Simulation summary

optB88-vdW predicts that La at the Hf position (LaHf) in Hf2Ge (I4/mcm) (substitution level 1/16) (remark: doubtful: it includes the strain energy of another functional's geometry) has a ΔE_sub of 1.65 eV.
DFT (PBEsol) predicts that Hf at the Ti position (HfTi) (site 3 of 3) in CrTi3TaC5 (R3m) (substitution level 1/12) (remark: doubtful: the cells may differ in a second way, such as a distortion that only some of them made, so their differences needn't come from the stated change) has a ΔE_sub of -0.31 eV.
hybrid DFT (HSE06) gives C at the O position (CO) (site 1 of 2) in Zr4O (R-3) (substitution level 1/6) a ΔE_sub of 3.85 eV.
SevenNet-0 (machine-learned potential) gives Re at the Ti position (ReTi) in anti-CdI2-type dititanium oxide (P-3m1) (substitution level 1/18) a ΔE_sub of 2.45 eV.
r2SCAN+D3(BJ)-ATM gives Mg at the Cu position (MgCu) in Ca2CuO3 (dicalcium cuprate) (Immm) (substitution level 1/5) a ΔE_sub of -2.74 eV.
r2SCAN+D3(BJ) gives P at the Te position (PTe) (5-fold site) in TaCoTe2 (P2_1/c) (substitution level 1/16) a ΔE_sub of -0.32 eV.
hybrid DFT (HSE06) predicts that Na substituting for Ti in δ′-Ti2N (I41/amd) (1 in 20) (remark: doubtful: it includes the strain energy of another functional's geometry) has a ΔE_sub of 3.71 eV.
r2SCAN+D3(BJ)-ATM gives N at the S position (NS) in 1T-niobium disulfide (P-3m1) (substitution level 1/18) a ΔE_sub of 0.83 eV.
PET-MAD-S 1.6+D3(BJ) (machine-learned potential) gives Cs at the Ba position (CsBa) in BaNiO3 (barium nickelate) (P6_3mc) (substitution level 1/6) (remark: doubtful) a ΔE_sub of 4.70 eV.
DFT (r2SCAN) gives Pb at the Mg position (PbMg) (site 1 of 5) in Mg15Y (P-6m2) (substitution level 1/45) a ΔE_sub of -0.20 eV.
SevenNet-0 (machine-learned potential) gives Ir at the Mo position (IrMo) in D019 MoCo3 (P6_3/mmc) (substitution level 1/6) a ΔE_sub of 0.75 eV.
DFT-LDA gives Sb at the Mn position (SbMn) in tetragonal manganese mononitride (substitution level 1/16) (remark: doubtful: it includes the strain energy of another functional's geometry) a ΔE_sub of 4.19 eV.
PET-OMat-S (machine-learned potential) predicts that Sb at the Ga position (SbGa) (site 1 of 2) in InGaAlP3 (Pm) (substitution level 1/4) has a ΔE_sub of 2.18 eV.
r2SCAN+SOC gives W substituting for Nb (next to 8 Nb) in Nb9Mo7 (Pm-3m) (1 in 18) (remark: doubtful: it includes the strain energy of another functional's geometry) a ΔE_sub of -0.02 eV.
DFT (PBEsol) predicts that Ca at the Pt position (CaPt) in L12 PtCu3 (substitution level 1/8) has a ΔE_sub of 1.24 eV.
vdW-DF-C09 predicts that Si at the Ge position (SiGe) in LaPd2GeSb (Cmme) (substitution level 1/6) (remark: doubtful: it includes the strain energy of another functional's geometry) has a ΔE_sub of -0.15 eV.
r2SCAN+D3(BJ) predicts that Ag at the Ta position (AgTa) (site 1 of 2) in 4Hc-tantalum diselenide (substitution level 1/12) has a ΔE_sub of 3.72 eV.
DFT (r2SCAN) predicts that Ga at the Zn position (GaZn) in Ba3Zn2P4 (C2/m) (substitution level 1/8) has a ΔE_sub of 0.30 eV.
rVV10 predicts that Se substituting for Bi (3-fold site) in BiAt (C2/m) (1 in 12) (remark: doubtful) has a ΔE_sub of -0.15 eV.
PET-OMat-S (machine-learned potential) predicts that W substituting for Sn in Cu2ZnSnSe4 (I-42m) (1 in 4) has a ΔE_sub of 2.01 eV.
OFR2 gives La at the Ca position (LaCa) in CaPd2Sb (Pnma) (substitution level 1/8) (remark: doubtful: it includes the strain energy of another functional's geometry) a ΔE_sub of -0.65 eV.
r2SCAN+D3(BJ) gives Ga at the Al position (GaAl) (6-fold site) in brownmillerite dicalcium aluminate (substitution level 1/8) (remark: doubtful: it includes the strain energy of another functional's geometry) a ΔE_sub of 3.22 eV.
DFT (r2SCAN) gives P substituting for C in a sheet of Nb2CSe2 (1 in 9) a ΔE_sub of 0.05 eV.
DFT (r2SCAN) gives Cl at the S position (ClS) in ordered Mg0.25Zn0.75S (P-43m) (substitution level 1/16) a ΔE_sub of 1.88 eV.